First-principles data

In experiments on unstrained ZnO (P63mc), the band gap is 3.25 eV (direct). According to HSE06+D3(BJ), wurtzite ZnO (space group P63mc) (+2.4% biaxial strain in the (0001) plane) has a calculated band gap of 2.51 eV.
According to GGA-PBEsol, rock-salt HfC (ε = +3% along [001], all other strain components zero) (remark: without LO-TO splitting) has a top optical phonon of 451 cm⁻¹.
According to PET-OMAD-S (machine-learned potential), HfPd2 (space group I4/mmm) (remark: without LO-TO splitting) has a top optical phonon of 188 cm⁻¹.
At the WC+SOC level, Pt shows a density of states within about 0.2 eV of the Fermi level of 1.567 states/eV per atom and a mean Fermi velocity of 4.120 10⁵ m/s.